Computed values

Q: What does DD-r²SCANH with spin-orbit coupling give for rhombohedral NaInSe2 (sodium indium selenide) in R-3m?
A: The calculated band gap is 2.22 eV.

Q: What does DFT-r2SCAN give for triclinic Li4CoFeS4 (lithium cobalt iron sulfide) in P1?
A: The calculated band gap is 0.58 eV.

Task: estimate the r²SCAN+rVV10 result for PtSiS3 in Pmma.
Answer: calculated band gap 1.40 eV

Task: estimate the DFT-HSE06 result for triclinic Cu3NiO5 (copper nickel oxide) in P-1.
Answer: calculated band gap 0.58 eV

Task: estimate the DFT-r2SCAN result for triclinic SrCuScF6 (strontium copper scandium fluoride) in P-1.
Answer: calculated band gap 2.22 eV

Task: estimate the DFT-r2SCAN result for tetragonal Li2Ba2Mn6P4OSe2 in I4/mmm.
Answer: calculated band gap 0.61 eV

Q: What does r²SCANh give for rhombohedral YCoHfN3 (yttrium cobalt hafnium nitride) in R3m?
A: The calculated band gap is 1.51 eV.

Task: estimate the r²SCAN+rVV10 result for triclinic BiMg3O5 (bismuth magnesium oxide) in P-1.
Answer: calculated band gap 0.14 eV

Q: What does r²SCAN+U give for monoclinic NiPtGeO5 in P2_1/c?
A: The calculated band gap is 1.34 eV.

Q: What does r²SCAN+rVV10 give for hexagonal BaAgSb (barium silver antimonide) in P6_3/mmc?
A: The calculated band gap is 0.26 eV.

Task: estimate the DFT-HSE06 result for Na2Mg6(CO3)7 in P-62c.
Answer: calculated band gap 6.70 eV

Q: What does DFT-HSE06 give for tetragonal zinc tin phosphide (ZnSnP2) in P-4m2?
A: The calculated band gap is 1.29 eV.
In experiments on ZnSnP2 (I-42d), the band gap is 1.45 eV (298 K).

Q: What does r²SCAN+rVV10 give for rhombohedral Pd3Te2 (palladium telluride) in R32?
A: The calculated band gap is 0.00 eV.

Q: What does DFT-HSE06 give for monoclinic Y3MoN5 (yttrium molybdenum nitride) in P2_1/m?
A: The calculated band gap is 2.25 eV.

Task: estimate the DFT-r2SCAN result for hexagonal intermetallic NiZn2Al in P6_3/mmc.
Answer: calculated band gap 0.00 eV

Task: estimate the DFT-r2SCAN result for monoclinic intermetallic SrNiAg in P2_1/m.
Answer: calculated band gap 0.00 eV